DFT results

| Compound | Case | Theory | Remark | Result |
|---|---|---|---|---|
| CH4 adsorbed on α-cristobalite SiO2(101) with 4.9 Si-CH3 per nm² | coverage 0.61 per nm², intact | r2SCAN+rVV10 | - | shortest nonbonded distance from adsorbate C to surface H 2.75 Å; largest change in C-H bond length on adsorption 0.002 Å |
| hexafluoroacetylacetone (enol) adsorbed on Si(111), with one H on each top Si atom | molecular adsorption, coverage 0.87 nm⁻² | r2SCAN+rVV10 | at best metastable, as a reacted form is lower in r2SCAN+rVV10 | shortest nonbonded distance from adsorbate C to surface H 2.53 Å |
| CpH adsorbed on hydroxylated α-Al2O3(0001), with 15.3 bridging OH per nm² | molecular adsorption, coverage 0.73 nm⁻² | r2SCAN+rVV10 | - | shortest nonbonded distance from adsorbate C to surface H 2.27 Å |